According to r²SCAN + Landauer transport, Ni at the Σ5 (210)[001] symmetric tilt grain boundary in fcc Rh (substituting for Rh, 6.19 solute atoms per nm²) (remark: this method missed its lab check on pure metals' clean boundaries; the solute changed the boundary's structure; what a magnetic solute adds depends strongly on the functional; the functionals differ on the solute's moment; may not be converged) has a spin-up areal resistance of 0.922 fΩ m² and a spin-down RA product of 0.865 fΩ m². According to r²SCAN + Landauer transport, the Σ5 (201) twin boundary in B20 CoSi (remark: this method missed its lab check on pure metals' clean boundaries; sensitive to the cell, as the crystal has few channels; may not be converged) has a spin-up areal resistance of 305 fΩ m² and a spin-down RA product of 534 fΩ m². According to PBEsol + Landauer transport, nickel replacing aluminum at a Σ5 (310)[001] symmetrical tilt boundary in CsCl-structured RuAl (3.55 solute atoms per nm²) (remark: the same calculation in r2SCAN missed its lab check on pure metals' clean boundaries; what a magnetic solute adds depends strongly on the functional; the functionals differ on the solute's moment; may not be converged; its magnetic state is unsure) has a spin-up areal resistance of 4.66 fΩ m² and a spin-down RA product of 4.66 fΩ m². According to r²SCAN + Landauer transport, Co segregated to the Σ11 (113)[11̄0] symmetric tilt GB in face-centred cubic Cu (substituting for Cu, 4.72 solute atoms per nm²) (remark: this method missed its lab check on pure metals' clean boundaries; the solute hardly binds there; the solute's site lies off the boundary plane; the functionals differ widely on the added resistance; what a magnetic solute adds depends strongly on the functional; may not be converged) has a spin-up areal resistance of 0.137 fΩ m² and a spin-down RA product of 0.436 fΩ m². At the r²SCAN + Landauer transport level, manganese at a Σ7 (321)[1̄11] symmetrical tilt grain boundary in face-centered cubic iridium (substituting for Ir, 3.62 solute atoms per nm²) (remark: this method missed its lab check on pure metals' clean boundaries; what a magnetic solute adds depends strongly on the functional; may not be converged) shows a spin-up areal resistance of 1.75 fΩ m² and a spin-down RA product of 1.91 fΩ m². At the PBEsol + Landauer transport level, the Σ5 (210)[001] symmetric tilt grain boundary in fluorite CoSi2 (remark: the same calculation in r2SCAN missed its lab check on pure metals' clean boundaries; a lower structure may exist; its magnetic state is unsure) shows a spin-up areal resistance of 9.41 fΩ m² and a spin-down RA product of 10.1 fΩ m². According to LDA + Landauer transport, Co at the (20-21)[1-210] symmetric tilt grain boundary in hcp Ru (substituting for Ru, 1.39 solute atoms per nm²) (remark: the same calculation in r2SCAN missed its lab check on pure metals' clean boundaries; what a magnetic solute adds depends strongly on the functional; the functionals differ on the solute's moment; may not be converged; its magnetic state is unsure) has a spin-up areal resistance of 0.966 fΩ m² and a spin-down RA product of 0.966 fΩ m². At the LDA + Landauer transport level, the CsCl-type NiAl Σ3 (111)[11̄0] symmetric tilt boundary with Mn replacing Al (7.04 solute atoms per nm²) (remark: the same calculation in r2SCAN missed its lab check on pure metals' clean boundaries; what a magnetic solute adds depends strongly on the functional; may not be converged) shows a spin-up areal resistance of 1.40 fΩ m² and a spin-down RA product of 6.14 fΩ m². According to LDA + Landauer transport, the D022 Al3Nb(112) / 7.3 O atoms per nm² / D022 Al3Nb(112) junction (listed from the bottom up, close-packed rows parallel, the two leads aligned) (remark: the same calculation in r2SCAN missed its lab check on sharp joins of pure metals; an idealized interface; sensitive to the cell, as the crystal has few channels; its magnetic state is unsure) has a spin-up areal resistance of 22.2 fΩ m² and a spin-down RA product of 22.2 fΩ m². According to PBEsol + Landauer transport, the bcc Mo(110) / 44.3 O atoms per nm² / bcc W(110) junction (listed from the bottom up, strained by up to 0.3%, close-packed rows parallel) (remark: the same calculation in r2SCAN missed its lab check on sharp joins of pure metals; an idealized interface; its magnetic state is unsure; a lower structure may exist) has a spin-up areal resistance of 14.0 fΩ m² and a spin-down RA product of 12.8 fΩ m². At the r²SCAN + Landauer transport level, Mn at the Σ3 (112)[1-10] symmetric tilt grain boundary (coherent twin) in bcc Mo (substituting for Mo, 8.22 solute atoms per nm²) (remark: this method missed its lab check on pure metals' clean boundaries; the solute changed the boundary's structure; the functionals differ widely on the added resistance; what a magnetic solute adds depends strongly on the functional; may not be converged) shows a spin-up areal resistance of 1.73 fΩ m² and a spin-down RA product of 2.08 fΩ m². At the PBEsol + Landauer transport level, the hcp-Ti (314̄3) twin GB (remark: the same calculation in r2SCAN missed its lab check; may depend on the cell's size; its magnetic state is unsure) shows a spin-up areal resistance of 5.50 fΩ m² and a spin-down RA product of 5.50 fΩ m². According to LDA + Landauer transport, the Σ3 (110) twist grain boundary in bcc V (remark: the same calculation in r2SCAN missed its lab check; its magnetic state is unsure; may not be converged) has a spin-up areal resistance of 0.847 fΩ m² and a spin-down RA product of 0.847 fΩ m². According to r²SCAN + Landauer transport, the bcc Mo(110) / 9 atomic planes of O-terminated monoclinic MoO2(010) / bcc Mo(110) junction (listed from the bottom up, matched at 12:3:12 surface cells, strained by up to 2.8%, each crystal's close-packed rows turned from the last one's by 12° then 12°) (remark: this method missed its lab check on sharp joins of pure metals; an idealized interface; a layer is distorted or partly rebuilt; a lower structure may exist) has a spin-up areal resistance of 9.78 fΩ m² and a spin-down RA product of 9.41 fΩ m². According to r²SCAN + Landauer transport, a contact between two (0001) faces of VSi₂ in the C40 structure with 2.8 oxygen atoms per square nanometer in between (listed from the bottom up, close-packed rows parallel) (remark: this method missed its lab check on sharp joins of pure metals; an idealized interface; its magnetic state is unsure) has a spin-up areal resistance of 4.04 fΩ m² and a spin-down RA product of 3.34 fΩ m². According to LDA + Landauer transport, the fcc/C40 interface with Cu(111) ∥ VSi₂(0001) (listed from the bottom up, matched at 3:1 surface cells, strained by up to 1.7%, close-packed rows parallel) (remark: the same calculation in r2SCAN missed its lab check on sharp joins of pure metals; an idealized interface; its magnetic state is unsure) has a spin-up areal resistance of 6.01 fΩ m² and a spin-down RA product of 6.01 fΩ m².